First-principles data

YScIn2N4 (P2/m) / r2SCAN / electron band mass 0.28 mₑ
Mg2SnS3 (P-3m1, #164) / mBJ / electron band mass 0.50 mₑ
SrCu2SiS4 (I-42m) / PBEsol (remark: doubtful) / electron band mass 0.50 mₑ
YTlGeCl6 (P312) / mBEEF / electron band mass 1.82 mₑ
Cu2InAlSeS3 (P1, #1) / r²SCAN+rVV10+SOC / electron band mass 0.17 mₑ
Cu3YAl2O6 (C2/m) / r2SCAN / electron band mass 0.68 mₑ
FrMnCl3 (P63/mmc, #194) / r²SCAN+rVV10 (remark: not the ground state) / electron band mass 1.56 mₑ
MgBeZn2S4 (R3m, #160) / mTASK (remark: doubtful) / electron band mass 0.30 mₑ